Relaxed structures from a DFT study of the (41-53) twin boundary in WC-type TaN

They can include metastable forms and reference structures, such as a clean host or a free molecule. Learned potentials proposed many of the starting structures, and made any amorphous part.

One form of the boundary (50 N and 50 Ta atoms), relaxed in r2SCAN:
100
Lattice="5.8473 0 0 0.6343 7.6651 0 0 0 25.5729" pbc="T T T"
N 3.628 6.016 0.088
Ta 2.978 0.554 0.338
N 0.786 0.205 0.569
Ta 0.772 2.429 0.816
N 4.424 2.097 1.063
Ta 4.386 4.32 1.307
N 2.189 3.97 1.547
Ta 2.177 6.163 1.796
N 5.838 5.818 2.035
Ta 5.187 0.395 2.251
N 3.025 0.033 2.498
Ta 2.995 2.282 2.772
N 0.85 1.92 2.865
Ta 0.706 4.055 3.24
N 4.398 3.888 3.394
Ta 4.406 5.976 3.757
N 2.239 5.688 3.98
Ta 1.493 0.24 4.11
N 5.928 7.427 4.269
N 2.826 1.79 4.805
Ta 2.908 3.872 5.256
Ta 4.56 1.187 5.588
Ta 0.866 6.033 5.666
N 4.616 5.16 5.798
Ta 5.664 3.545 6.72
Ta 1.538 0.9 6.824
N 1.707 3.017 6.774
N 3.55 1.011 7.337
Ta 4.178 6.509 7.294
N 6.427 7.121 7.446
N 3.015 5.052 8.195
Ta 2.943 2.897 8.328
N 5.044 3.156 8.64
Ta 5.077 0.972 8.765
N 1.416 1.327 9.026
Ta 2.05 6.672 9.212
N 4.273 7.068 9.516
Ta 4.361 4.889 9.782
N 0.65 5.239 10.094
Ta 0.658 3.039 10.23
N 2.85 3.357 10.474
Ta 2.863 1.125 10.702
N 5.069 1.48 10.95
Ta 5.73 6.929 11.199
N 2.064 7.267 11.418
Ta 2.085 5.063 11.684
N 4.273 5.404 11.932
Ta 4.307 3.181 12.161
N 0.643 3.513 12.399
Ta 0.667 1.314 12.639
N 2.854 1.649 12.874
Ta 3.503 7.111 13.125
N 5.696 7.46 13.355
Ta 5.71 5.236 13.602
N 2.058 5.568 13.85
Ta 2.095 3.345 14.093
N 4.293 3.695 14.334
Ta 4.305 1.502 14.582
N 0.644 1.848 14.822
Ta 1.294 7.27 15.038
N 3.457 7.632 15.285
Ta 3.487 5.383 15.558
N 5.631 5.745 15.652
Ta 5.776 3.61 16.027
N 2.084 3.778 16.181
Ta 2.076 1.689 16.544
N 4.242 1.977 16.766
Ta 4.988 7.425 16.896
N 0.553 0.238 17.056
N 3.656 5.876 17.591
Ta 3.573 3.793 18.043
Ta 1.922 6.478 18.375
Ta 5.616 1.632 18.452
N 1.866 2.505 18.585
Ta 0.817 4.12 19.506
N 4.775 4.648 19.561
Ta 4.944 6.765 19.61
Ta 2.304 1.156 20.081
N 2.931 6.654 20.123
N 0.055 0.544 20.232
N 3.466 2.613 20.982
Ta 3.539 4.768 21.114
N 1.437 4.509 21.427
Ta 1.404 6.693 21.551
N 5.065 6.338 21.812
Ta 4.431 0.993 21.998
N 2.208 0.597 22.302
Ta 2.121 2.776 22.568
N 5.832 2.426 22.88
Ta 5.823 4.626 23.016
N 3.631 4.308 23.26
Ta 3.619 6.54 23.489
N 1.413 6.186 23.736
Ta 0.752 0.736 23.986
N 4.417 0.398 24.204
Ta 4.397 2.602 24.471
N 2.209 2.261 24.718
Ta 2.175 4.484 24.948
N 5.838 4.152 25.185
Ta 5.815 6.351 25.426

One form of the boundary (50 N and 50 Ta atoms), relaxed in r2SCAN:
100
Lattice="5.8473 0 0 0.6343 7.6651 0 0 0 25.509" pbc="T T T"
N 2.64 3.854 0.161
Ta 2.618 6.056 0.406
N 6.271 5.716 0.651
Ta 5.616 0.26 0.891
N 4.061 7.58 1.139
Ta 3.4 2.133 1.372
N 1.219 1.794 1.6
Ta 1.202 4.011 1.853
N 4.859 3.671 2.077
Ta 4.844 5.876 2.353
N 2.658 5.542 2.585
Ta 1.975 0.09 2.824
N 6.278 7.404 3.054
Ta 5.595 1.953 3.257
N 3.391 1.626 3.548
Ta 3.403 3.818 3.78
N 1.268 3.468 3.976
Ta 1.257 5.72 4.313
N 4.976 5.396 4.505
Ta 4.785 7.578 4.734
N 2.632 7.305 4.947
N 5.597 1.51 5.301
Ta 1.922 1.772 5.304
Ta 5.618 3.603 5.547
N 1.213 5.175 6.352
Ta 2.286 6.961 6.935
Ta 2.775 3.869 7.114
Ta 4.737 1.107 7.214
Ta 5.163 5.817 7.184
N 4.744 3.414 7.345
N 1.057 1.227 7.569
N 3.968 7.321 8.153
Ta 6.094 3.132 8.853
N 6.071 5.287 8.855
N 2.344 3.438 9.097
Ta 2.432 1.219 9.233
N 4.654 1.609 9.528
Ta 5.291 7.019 9.804
N 1.654 7.396 10.121
Ta 1.7 5.202 10.273
N 3.84 5.547 10.618
Ta 3.852 3.324 10.733
N 6.05 3.631 10.999
Ta 0.235 1.418 11.232
N 2.429 1.776 11.455
Ta 3.084 7.23 11.727
N 5.27 7.57 11.963
Ta 5.284 5.353 12.202
N 1.631 5.696 12.443
Ta 1.659 3.477 12.675
N 3.841 3.811 12.916
Ta 3.864 1.609 13.16
N 0.21 1.949 13.406
Ta 0.866 7.405 13.646
N 2.421 0.085 13.894
Ta 3.082 5.532 14.126
N 5.263 5.871 14.355
Ta 5.279 3.654 14.607
N 1.622 3.994 14.832
Ta 1.637 1.789 15.108
N 3.824 2.123 15.339
Ta 4.507 7.575 15.579
N 0.203 0.261 15.808
Ta 0.886 5.712 16.012
N 3.091 6.039 16.302
Ta 3.078 3.847 16.535
N 5.214 4.197 16.731
Ta 5.225 1.945 17.068
N 1.506 2.269 17.26
Ta 1.696 0.087 17.488
N 3.849 0.36 17.701
Ta 4.56 5.893 18.058
N 0.884 6.155 18.056
Ta 0.863 4.062 18.301
N 5.268 2.49 19.107
Ta 4.195 0.704 19.689
Ta 1.319 1.848 19.938
Ta 3.707 3.797 19.868
Ta 1.745 6.558 19.969
N 1.738 4.252 20.099
N 5.424 6.438 20.324
N 2.513 0.344 20.907
N 0.41 2.378 21.61
Ta 0.388 4.534 21.607
N 4.138 4.227 21.851
Ta 4.049 6.446 21.987
N 1.827 6.056 22.283
Ta 1.19 0.646 22.558
N 4.827 0.269 22.875
Ta 4.782 2.463 23.027
N 2.642 2.118 23.373
Ta 2.63 4.342 23.487
N 0.431 4.034 23.754
Ta 6.247 6.247 23.987
N 4.052 5.889 24.21
Ta 3.397 0.435 24.481
N 1.212 0.095 24.718
Ta 1.198 2.312 24.957
N 4.851 1.969 25.198
Ta 4.823 4.188 25.43

One form of the boundary (50 N and 50 Ta atoms), relaxed in r2SCAN:
100
Lattice="5.8473 0 0 0.6343 7.6651 0 0 0 25.5721" pbc="T T T"
N 1.954 0.245 0.145
Ta 1.931 2.459 0.394
N 5.595 2.116 0.633
Ta 5.565 4.33 0.87
N 3.376 3.991 1.104
Ta 3.343 6.205 1.348
N 1.163 5.863 1.581
Ta 0.505 0.409 1.84
N 4.159 0.07 2.055
Ta 4.162 2.264 2.312
N 1.956 1.94 2.578
Ta 1.941 4.158 2.805
N 5.619 3.805 3.012
Ta 5.554 6.033 3.247
N 3.358 5.687 3.507
Ta 2.669 0.255 3.773
N 1.13 7.555 3.994
N 4.278 1.776 4.398
Ta 0.537 2.115 4.369
Ta 4.175 3.936 4.633
N 2.06 3.723 4.86
N 5.606 5.511 5.263
Ta 1.895 5.823 5.288
Ta 5.359 7.651 5.626
N 3.237 7.295 5.764
Ta 2.554 3.285 6.827
Ta 1.501 0.855 6.957
Ta 5.331 4.798 7.169
N 1.589 4.961 7.548
N 5.218 6.797 7.501
N 4.094 3.24 8.174
Ta 3.989 0.883 8.399
N 0.23 1.144 8.718
Ta 0.933 6.664 8.86
N 3.074 7.121 9.135
Ta 3.122 4.833 9.308
N 5.315 5.165 9.594
Ta 5.398 2.98 9.793
N 1.703 3.361 10.135
Ta 1.705 1.131 10.256
N 3.902 1.47 10.511
Ta 4.541 6.897 10.77
N 0.895 7.232 11.021
Ta 0.924 5.021 11.263
N 3.102 5.36 11.482
Ta 3.13 3.163 11.726
N 5.321 3.495 11.962
Ta 5.349 1.28 12.204
N 1.688 1.628 12.448
Ta 2.34 7.084 12.691
N 4.528 7.42 12.931
Ta 4.551 5.206 13.18
N 0.887 5.549 13.419
Ta 0.917 3.335 13.656
N 3.105 3.674 13.89
Ta 3.139 1.46 14.134
N 5.319 1.802 14.367
Ta 5.976 7.256 14.626
N 2.322 7.595 14.841
Ta 2.319 5.401 15.098
N 4.526 5.725 15.364
Ta 4.541 3.508 15.591
N 0.863 3.861 15.798
Ta 0.927 1.633 16.033
N 3.124 1.978 16.293
Ta 3.812 7.41 16.559
N 5.352 0.11 16.78
Ta 5.945 5.55 17.155
N 2.204 5.889 17.184
Ta 2.306 3.729 17.419
N 4.422 3.942 17.646
N 0.876 2.154 18.049
Ta 4.587 1.842 18.074
Ta 1.123 0.014 18.412
N 3.245 0.37 18.55
Ta 3.928 4.38 19.613
Ta 4.981 6.811 19.743
Ta 1.151 2.867 19.955
N 1.263 0.868 20.287
N 4.893 2.704 20.334
N 2.387 4.425 20.96
Ta 2.492 6.782 21.185
N 6.251 6.521 21.504
Ta 5.548 1.001 21.646
N 3.408 0.544 21.921
Ta 3.36 2.832 22.094
N 1.167 2.5 22.38
Ta 1.083 4.685 22.579
N 4.779 4.304 22.921
Ta 4.776 6.534 23.042
N 2.58 6.196 23.297
Ta 1.941 0.768 23.556
N 5.586 0.433 23.807
Ta 5.558 2.644 24.049
N 3.38 2.306 24.268
Ta 3.351 4.502 24.512
N 1.16 4.171 24.748
Ta 1.133 6.385 24.99
N 4.793 6.037 25.234
Ta 4.142 0.581 25.477

The cleaved cell (50 N and 50 Ta atoms, net moment 1.1 μB), relaxed in r2SCAN:
100
Lattice="5.8473 0 0 0.6343 7.6651 0 0 0 38.5729" pbc="T T F"
N 1.399 2.888 7.018
Ta 1.526 0.869 7.146
N 3.525 1.047 7.489
Ta 4.302 6.575 7.611
N 0.643 7.009 7.777
Ta 0.695 4.582 7.979
N 2.882 5.079 8.299
Ta 2.927 2.859 8.446
N 5.093 3.216 8.81
Ta 5.066 0.993 8.967
N 1.44 1.302 9.227
Ta 2.068 6.747 9.445
N 4.28 7.081 9.695
Ta 4.309 4.877 9.942
N 0.651 5.213 10.154
Ta 0.672 3.016 10.424
N 2.865 3.352 10.655
Ta 2.883 1.14 10.902
N 5.068 1.481 11.14
Ta 5.727 6.933 11.38
N 2.067 7.274 11.618
Ta 2.092 5.058 11.86
N 4.276 5.403 12.102
Ta 4.306 3.188 12.348
N 0.644 3.525 12.582
Ta 0.672 1.319 12.827
N 2.858 1.656 13.068
Ta 3.51 7.114 13.308
N 5.699 7.462 13.536
Ta 5.717 5.241 13.778
N 2.064 5.575 14.028
Ta 2.1 3.355 14.276
N 4.298 3.702 14.516
Ta 4.31 1.509 14.766
N 0.649 1.856 15.006
Ta 1.3 7.276 15.22
N 3.462 7.638 15.466
Ta 3.493 5.39 15.74
N 5.638 5.752 15.831
Ta 5.782 3.618 16.208
N 2.089 3.786 16.363
Ta 2.081 1.696 16.726
N 4.248 1.984 16.949
Ta 4.993 7.432 17.077
N 0.558 0.245 17.237
N 3.662 5.884 17.773
Ta 3.581 3.8 18.223
Ta 5.621 1.638 18.635
Ta 1.927 6.485 18.553
N 1.872 2.512 18.766
Ta 0.822 4.127 19.684
N 4.779 4.656 19.742
Ta 4.946 6.772 19.792
Ta 2.304 1.161 20.262
N 2.933 6.66 20.304
N 0.054 0.552 20.419
N 3.471 2.618 21.162
Ta 3.541 4.773 21.294
N 1.44 4.513 21.605
Ta 1.406 6.698 21.732
N 5.067 6.341 21.993
Ta 4.432 0.997 22.178
N 2.21 0.6 22.484
Ta 2.123 2.779 22.748
N 5.834 2.428 23.059
Ta 5.826 4.628 23.195
N 3.633 4.31 23.439
Ta 3.621 6.544 23.669
N 1.414 6.188 23.916
Ta 0.753 0.741 24.166
N 4.42 0.4 24.387
Ta 4.401 2.602 24.65
N 2.209 2.26 24.902
Ta 2.176 4.482 25.123
N 5.842 4.149 25.363
Ta 5.818 6.354 25.602
N 3.63 6.015 25.836
Ta 2.982 0.561 26.093
N 0.783 0.212 26.328
Ta 0.774 2.427 26.58
N 4.43 2.09 26.822
Ta 4.385 4.305 27.039
N 2.199 3.955 27.295
Ta 2.168 6.171 27.526
N 5.85 5.828 27.756
Ta 5.214 0.4 28.033
N 3.004 0.055 28.243
Ta 2.994 2.267 28.522
N 0.855 1.924 28.676
Ta 0.755 4.076 29.007
N 4.389 3.862 29.17
Ta 4.395 5.986 29.388
N 2.22 5.669 29.677
Ta 1.53 0.243 29.924
N 5.879 7.451 30.159
N 2.929 1.798 30.71
Ta 3.043 3.87 30.83
Ta 0.739 5.764 31.273
N 4.497 5.619 31.514
Ta 3.733 0.005 31.555

The cleaved cell (50 N and 50 Ta atoms, net moment 1.3 μB), relaxed in r2SCAN:
100
Lattice="5.8473 0 0 0.6343 7.6651 0 0 0 38.5729" pbc="T T F"
N 3.647 2.865 6.722
N 0.345 0.505 7.313
Ta 4.561 1.564 7.799
Ta 3.065 4.168 7.944
Ta 0.769 6.341 7.97
N 4.923 5.169 8.178
N 1.745 2.91 8.844
Ta 1.463 0.811 9.093
Ta 5.793 3.607 9.199
N 3.544 1.044 9.48
Ta 4.225 6.563 9.567
N 0.629 7.006 9.844
N 3.053 5.011 10.331
Ta 2.914 2.838 10.558
Ta 5.062 0.953 11.028
N 5.004 3.107 10.975
N 1.405 1.297 11.277
Ta 2.038 6.656 11.466
N 4.251 7.06 11.748
Ta 4.33 4.861 12.021
N 0.621 5.22 12.344
Ta 0.654 3.014 12.474
N 2.835 3.338 12.722
Ta 2.845 1.108 12.952
N 5.05 1.453 13.207
Ta 5.709 6.908 13.447
N 2.045 7.246 13.668
Ta 2.065 5.041 13.929
N 4.25 5.382 14.178
Ta 4.287 3.161 14.409
N 0.626 3.494 14.653
Ta 0.648 1.294 14.888
N 2.836 1.628 15.126
Ta 3.483 7.088 15.373
N 5.676 7.437 15.605
Ta 5.691 5.213 15.849
N 2.038 5.547 16.099
Ta 2.075 3.325 16.342
N 4.273 3.673 16.584
Ta 4.285 1.48 16.831
N 0.624 1.826 17.072
Ta 1.273 7.249 17.286
N 3.435 7.61 17.535
Ta 3.467 5.361 17.805
N 5.611 5.723 17.9
Ta 5.756 3.589 18.276
N 2.065 3.755 18.431
Ta 2.054 1.665 18.794
N 4.221 1.954 19.018
Ta 4.965 7.403 19.145
N 0.53 0.216 19.305
N 3.632 5.852 19.839
Ta 3.551 3.769 20.289
Ta 1.899 6.455 20.621
Ta 5.594 1.607 20.706
N 1.844 2.482 20.835
Ta 0.793 4.096 21.753
N 4.749 4.624 21.808
Ta 4.917 6.74 21.859
Ta 2.274 1.13 22.331
N 2.904 6.629 22.372
N 5.869 0.522 22.491
N 3.442 2.586 23.233
Ta 3.513 4.741 23.362
N 1.411 4.48 23.674
Ta 1.377 6.665 23.8
N 5.037 6.308 24.062
Ta 4.404 0.964 24.248
N 2.18 0.569 24.554
Ta 2.097 2.747 24.819
N 5.806 2.394 25.133
Ta 5.796 4.594 25.262
N 3.606 4.278 25.51
Ta 3.59 6.512 25.736
N 1.385 6.154 25.981
Ta 0.725 0.709 26.236
N 4.39 0.371 26.455
Ta 4.373 2.569 26.725
N 2.18 2.229 26.977
Ta 2.147 4.446 27.187
N 5.812 4.118 27.433
Ta 5.783 6.317 27.657
N 3.603 5.989 27.896
Ta 2.95 0.535 28.166
N 0.757 0.181 28.383
Ta 0.756 2.397 28.667
N 4.402 2.068 28.897
Ta 4.384 4.275 29.121
N 2.175 3.922 29.38
Ta 2.141 6.138 29.561
N 5.794 5.812 29.834
Ta 5.156 0.354 30.078
N 2.953 0.026 30.361
Ta 2.984 2.236 30.64
N 0.859 1.896 30.759
Ta 0.704 4.075 31.031
N 4.447 3.858 31.214
Ta 4.25 5.897 31.452
N 2.178 5.728 31.672
Ta 1.319 0.067 31.85
